DFT results

DFT (r2SCAN) predicts that orthorhombic Pt6ScZn5 (space group Cmmm, orthorhombic) has an electronic density of states N(EF) with SO coupling of 0.26 per eV per atom and an atomisation energy per atom including spin-orbit effects of 4.26 eV/atom.

r²SCAN shifted to the HSE06 gap predicts that monoclinic AgNaPuS3 (space group P21/m, monoclinic) has a refractive index at 589 nm nearly normal to the bc plane of 2.30, a refractive index at 589 nm at 5° to the c axis of 2.46 and a refractive index for 589 nm light polarised parallel to the b-axis of 2.62.

DFT (r2SCAN) predicts that tetragonal Ga3HfIr4Y2 (space group P-4m2, tetragonal) has a Ga 4s orbital occupancy per atom of 1.1, a normalized first moment of the occupied Ga 4s projected density of states about EF of -7.30 eV, a Ga 4p orbital occupancy per atom of 2.3 and a normalized first moment of the occupied Ga 4p projected density of states about EF of -3.36 eV.

DFT (r2SCAN) gives orthorhombic InLaSnY (space group Amm2, orthorhombic) a calculated band gap with SOC of 0.00 eV.

DFT (r2SCAN) gives YHfF7 (space group P21) an atomisation energy per atom including spin-orbit effects of 6.05 eV/atom.

DFT (r2SCAN) gives trigonal Al2Au3Hf2Ni (space group P3m1, trigonal) a Hf 5d PDOS at EF (states/eV/Hf atom) of 0.72, a Ni 3d PDOS at EF (states/eV/Ni atom) of 0.50, an Au 5d PDOS at EF (states/eV/Au atom) of 0.11 and an Al 3p PDOS at EF (states/eV/Al atom) of 0.31.

DFT (r2SCAN) gives trigonal BaIrO6Pd (space group P312, trigonal) a CBM effective mass of 24.00 m₀.

DFT (r2SCAN) predicts that tetragonal MnRh4SnZn2 (space group P4/mmm, tetragonal) has a Mn spin moment magnitude (with SOC) of 3.95 Bohr magnetons.

r²SCAN+rVV10 gives orthorhombic Br2ClTl (space group Pnna, orthorhombic) an energy separation between the two highest valence bands of 0.00 eV.

DFT (r2SCAN) predicts that Y2RhAuGa4 (space group Amm2) has an optical dielectric constant (real part, 633 nm) of 0.14 and an imaginary dielectric function ε2(633 nm) of 22.

hybrid DFT (HSE06) gives PbZr2O2 (space group I4/mmm) a calculated band gap with SOC of 0.00 eV.

DFT (r2SCAN) predicts that VRhPdAu (space group P4mm) has a V spin moment magnitude (with SOC) of 1.03 Bohr magnetons.

DFT (r2SCAN) predicts that triclinic Mo4NbV7 (space group P-1, triclinic) has a nearest-neighbour V–V distance of 2.55 angstrom, a nearest-neighbour V–Mo distance of 2.56 angstrom and a nearest-neighbour Nb–V distance of 2.61 angstrom.

DFT (r2SCAN) gives tetragonal AgAs4Ca2Ni3 (space group P-4m2, tetragonal) an optical dielectric constant (real part, 633 nm) of -5.3 and an imaginary dielectric function ε2(633 nm) of 8.1.

DFT (r2SCAN) gives cubic CuGaNiPd (space group F-43m, cubic) a cell volume per atom of 12.6 Å^3/atom.

DFT (r2SCAN) predicts that Sc3Mg3PtSi2 (space group P-62m) has a nearest-neighbour Mg–Pt distance of 2.65 angstrom, a nearest-neighbour Mg–Si distance of 2.67 angstrom and a nearest-neighbour Sc–Pt distance of 2.89 angstrom.